compound  symmetry  case  theory  result
CoNiSi2  Pmn2_1  -  r2SCAN  formation energy from the elements -0.46 eV atom⁻¹
In2Ga3P5  Cm  (010) surface, 4.0 Å film  HSE06@PBE  electron affinity 3.38 eV
Cu2Al3  P-3m1  -  PBE  density of states N(E) averaged over approximately E_F ± 0.4 eV 0.282 states/eV per atom
InGaAlN3  P3m1  (11-20) surface plane, 4.9 Å thick layer  vdW-DF2  electron affinity 4.60 eV